DFT results

[r2SCAN+rVV10 on r2SCAN geometries] additional nickel atom in the amorphous Zr2Al2O7 matrix, mean over cells' lowest sites (remark: not checked against measurements; a learned potential made the glass): (3+/2+) charge transition level above the VBM = 0.51 eV, (2+/+) charge transition level above the VBM = 2.39 eV
[DD-RSH-CAM] zircon-type ZrSiO4, Sr incorporated on the Zr sublattice (Sr_{Zr}) (remark: a charge may not be stable): (0/-) charge transition level above the VBM = 1.84 eV, (0/-) charge transition level below the CBM = 6.16 eV, (-/2-) charge transition level above the VBM = 1.90 eV, (-/2-) charge transition level below the CBM = 6.10 eV
[HISS] m-HfO2, complex of Mg incorporated on the Hf sublattice and a H interstitial defect (Mg_{Hf}–H_{i}), net spin 0 μB at charge +1 and 1 μB at charge 0 (remark: one charge is never the lowest (negative U); this method missed its lab check): (+/0) charge transition level above the VBM = 1.95 eV, (+/0) charge transition level below the CBM = 4.62 eV
[DD-r2SCAN] alpha-Al2O3 in R-3c, No. 167, Cu interstitial defect (Cu_{i}), net spin 2 μB at charge +3 and 1 μB at charge +2: (3+/2+) charge transition level above the VBM = 1.69 eV, (3+/2+) charge transition level below the CBM = 8.46 eV
[HSE] HfZrO4 in P21, interstitial Pt, an ordered alloy (remark: a lower state may be missing; spin-orbit coupling matters here, and is left out; less sure for a partly filled d or f shell; the host's gap may be too narrow; the guest may have taken a host atom's site; this method missed its lab check): (0/2-) charge transition level above the VBM = 3.83 eV, (0/2-) charge transition level below the CBM = 1.90 eV, (2-/4-) charge transition level above the VBM = 5.05 eV, (2-/4-) charge transition level below the CBM = 0.68 eV
[dielectric-dependent range-separated hybrid r2SCAN] I adatom defect in free-standing monolayer MoTe2 (2H phase) (remark: such values missed their lab check): (+/0) charge transition level above the VBM = 0.33 eV, (+/0) charge transition level below the CBM = 1.58 eV, (+1/0) charge transition level relative to the vacuum level = -5.07 eV, (0/-) charge transition level above the VBM = 0.98 eV, (0/-) charge transition level below the CBM = 0.92 eV, (0/-1) charge transition level relative to the vacuum level = -4.42 eV
[HSE] zinc-blende ZnSe, Ir incorporated on the Zn sublattice (Ir_{Zn}) (remark: spin-orbit coupling matters here, and is left out; less sure for a partly filled d or f shell; a charge may not be stable; the host's gap may be too narrow): (2+/+) charge transition level above the VBM = 0.18 eV, (2+/+) charge transition level below the CBM = 2.24 eV
[r²SCAN] nickel interstitial in hydrogenated SiCN glass, 39 at.% hydrogen, mean over cells' lowest sites (remark: not checked against measurements; the glass is a bond-switching model): (2+/+) charge transition level above the VBM = 0.22 eV, (+/0) charge transition level above the VBM = 1.01 eV
[r²SCAN] 4H-SiC, complex of F incorporated on the C sublattice and Ge incorporated on the Si sublattice (F_{C}–Ge_{Si}), in its lowest form at each charge (remark: not checked against measurements): (+/0) charge transition level above the VBM = 2.39 eV, dε(+1/0)/dP, referenced to the VBM = 11 meV/GPa, pressure dependence of the (+1/0) level depth below EC, d(EC − ET)/dP = -9 meV/GPa
[HISS] h-BN in P63/mmc, No. 194, B vacancy (V_{B}), net spin 1 μB at charge -2 and 0 μB at charge -3, in a metastable form at charge -3 (remark: an unsure charge correction; this method missed its lab check): (2-/3-) charge transition level above the VBM = 5.37 eV, (2-/3-) charge transition level below the CBM = 0.89 eV
[PBEsol on r2SCAN geometries] an extra Ag atom in organosilicate glass (SiCOH) with one methyl group to three Si, mean over cells' lowest sites (remark: not checked against measurements; the glass is a bond-switching model): (+/0) charge transition level above the VBM = 3.49 eV, (0/-) charge transition level above the VBM = 4.11 eV
[PBEsol on r2SCAN geometries] an extra Rh atom in amorphous Zr2Al2O7, mean over cells' lowest sites (remark: not checked against measurements; a learned potential made the glass): (3+/+) charge transition level above the VBM = 1.23 eV, (+/-) charge transition level above the VBM = 2.64 eV
[DD-r2SCAN] cubic Y2O3 in Ia-3, No. 206, complex of Hf incorporated on the Y sublattice and Si incorporated on the Y sublattice (Hf_{Y}–Si_{Y}), in its lowest form at each charge (remark: its two charges lie on unlike sites or axes; not checked against measurements): (0/-) charge transition level above the VBM = 5.85 eV, dε(0/-1)/dP, referenced to the VBM = 56 meV/GPa, pressure dependence of the (0/-1) level depth below EC, d(EC − ET)/dP = -27 meV/GPa
[HSE] hexagonal GaN, complex of B incorporated on the Ga sublattice and Zn incorporated on the Ga sublattice (B_{Ga}–Zn_{Ga}), in its lowest form at each charge (remark: not checked against measurements): (0/-) charge transition level above the VBM = 0.59 eV, dε(0/-1)/dP, referenced to the VBM = -42 meV/GPa, pressure dependence of the (0/-1) level depth below EC, d(EC − ET)/dP = 80 meV/GPa
[r2SCAN+rVV10 with HSE06 band edges] Ge4SeS3 in P-1, No. 2, Pt interstitial defect (Pt_{i}), an ordered alloy (remark: a lower state may be missing; spin-orbit coupling matters here, and is left out; less sure for a partly filled d or f shell; a charge may not be stable): (2+/0) charge transition level above the VBM = 0.29 eV, (2+/0) charge transition level below the CBM = 1.33 eV
[r2SCAN with HSE06 band edges] hafnon (HfSiO4), Ta interstitial defect (Ta_{i}) (remark: a lower state may be missing; spin-orbit coupling matters here, and is left out; less sure for a partly filled d or f shell; a charge may not be stable; the host's gap may be too narrow): (+/0) charge transition level above the VBM = 5.16 eV, (+/0) charge transition level below the CBM = 2.09 eV, (0/-) charge transition level above the VBM = 5.27 eV, (0/-) charge transition level below the CBM = 1.97 eV